Formula  Symmetry  Functional  Result
Fr<sub>2</sub>TaPo<sub>3</sub>O<sub>12</sub>  R-3m  DFT (r2SCAN)  field gradient Vzz (Po) -13.3 ×10²¹ V/m²; field gradient's asymmetry (Po) 0.50
MgTe  Cmcm  r²SCAN+rVV10  field gradient Vzz (Mg) 0.62 ×10²¹ V/m²; field gradient's asymmetry (Mg) 0.09; quadrupole coupling size (Mg) 2.97 MHz; highest NQR line (Mg) 0.891 MHz; field gradient Vzz (Te) -3.44 ×10²¹ V/m²; field gradient's asymmetry (Te) 0.25
CsAg2CeCl6  R-3  r²SCAN+U  field gradient Vzz (Cs) -7.09 ×10²¹ V/m²; field gradient's asymmetry (Cs) 0.00; quadrupole coupling size (Cs) 0.588 MHz; highest NQR line (Cs) 0.126 MHz; field gradient Vzz (Ag) 0.51 ×10²¹ V/m²; field gradient's asymmetry (Ag) 0.00
RaMn3(PO4)3  Imma  r²SCAN+U  field gradient Vzz (Ra) 22.6 ×10²¹ V/m²; field gradient's asymmetry (Ra) 0.08
Rb<sub>3</sub>KU<sub>2</sub>Te<sub>6</sub>  C2/m  r²SCAN+rVV10  field gradient Vzz (K) 1.29 ×10²¹ V/m²; field gradient's asymmetry (K) 0.69; quadrupole coupling size (K) 1.89 MHz; highest NQR line (K) 1.02 MHz
Sr2YCu2NiO7  Ima2  r²SCAN+U  field gradient Vzz (Cu) -9.76 ×10²¹ V/m²; field gradient's asymmetry (Cu) 0.03; quadrupole coupling size (Cu) 51.9 MHz; highest NQR line (Cu) 26.0 MHz; field gradient Vzz (Ni) 7.85 ×10²¹ V/m²; field gradient's asymmetry (Ni) 0.04
La<sub>2</sub>MgAg<sub>3</sub>Al<sub>4</sub>  P-4m2  DFT (r2SCAN)  field gradient Vzz (La) 7.41 ×10²¹ V/m²; field gradient's asymmetry (La) 0.13; quadrupole coupling size (La) 36.9 MHz; highest NQR line (La) 7.90 MHz; field gradient Vzz (Mg) -1.01 ×10²¹ V/m²; field gradient's asymmetry (Mg) 0.00
Ti2TaSn  Cmcm  DFT (r2SCAN)  field gradient Vzz (Ti) 3.75 ×10²¹ V/m²; field gradient's asymmetry (Ti) 0.86; quadrupole coupling size (Ti) 22.4 MHz; highest NQR line (Ti) 4.42 MHz; field gradient Vzz (Ta) 13.0 ×10²¹ V/m²; field gradient's asymmetry (Ta) 0.03
Nb<sub>2</sub>Pd  Fmmm  DFT (r2SCAN)  field gradient Vzz (Nb) 3.73 ×10²¹ V/m²; field gradient's asymmetry (Nb) 0.66; quadrupole coupling size (Nb) 28.9 MHz; highest NQR line (Nb) 4.64 MHz; field gradient Vzz (Pd) -2.92 ×10²¹ V/m²; field gradient's asymmetry (Pd) 0.01
FeTaNb<sub>2</sub>Se<sub>10</sub>  Pm  r²SCAN+rVV10  field gradient Vzz (Fe) -6.58 ×10²¹ V/m²; field gradient's asymmetry (Fe) 0.49; field gradient Vzz (Ta) -11.2 ×10²¹ V/m²; field gradient's asymmetry (Ta) 0.40; quadrupole coupling size (Ta) 858 MHz; highest NQR line (Ta) 181 MHz
HfNbMoZn  P4mm  DFT (r2SCAN)  field gradient Vzz (Hf) 4.12 ×10²¹ V/m²; field gradient's asymmetry (Hf) 0.00; quadrupole coupling size (Hf) 336 MHz; highest NQR line (Hf) 71.9 MHz; field gradient Vzz (Nb) 3.95 ×10²¹ V/m²; field gradient's asymmetry (Nb) 0.00
C<sub>17</sub>H<sub>12</sub>FNO<sub>3</sub>  P2<sub>1</sub>  r²SCAN+rVV10  field gradient Vzz (N) -8.91 ×10²¹ V/m²; field gradient's asymmetry (N) 0.11; quadrupole coupling size (N) 4.40 MHz; highest NQR line (N) 3.42 MHz; field gradient Vzz (F) 27.1 ×10²¹ V/m²; field gradient's asymmetry (F) 0.17